Simulation summary

With the free ion's multiplets, we obtain for Yb3O4Br in Cmcm a free f ion's effective moment at 300 K of 4.5 μB. With the free ion's multiplets, we obtain for EuCuScTe3 in Cmcm a free f ion's effective moment at 300 K of 7.9 μB.